MACE-MPA-0 (machine-learned potential) predicts that Pt₂RuAl₄ [R3m] has a lowest optical phonon at the zone centre (negative if imaginary) of 36.60 cm⁻¹.
PET-MAD-S 1.6 (machine-learned potential) predicts that tristrontium dibismuthide [R3̄] has a formation energy of -1.12 eV/atom.
DFT (PBEsol) predicts that HfPd3Si5 [Imm2] has a formation energy of -0.37 eV/atom.
OFR2 gives Ge₇Si₂C₃ [P3m1] (remark: doubtful: it includes the strain energy of another functional's geometry) a formation energy of 0.45 eV/atom.
M06-SX predicts that Ag₃NbS₃Se [R3m] has a volume of 28.1 Å³/atom.
TM gives ordered Hf₀.₅Ti₀.₅O₂ [Cmmm] a volume of 11.5 Å³/atom.
AM05 predicts that HfPSe [Immm] (remark: doubtful: it includes the strain energy of another functional's geometry) has a formation energy of -1.16 eV/atom.
DFT (r2SCAN) predicts that V₇Rh [I4/mmm] (-3% biaxial strain parallel to (001), zero out-of-plane strain) (remark: doubtful: the average over energy may be far from the value at the Fermi level itself, and can even change the other way) has a density of states within about 0.2 eV of the Fermi level of 0.784 states/eV per atom.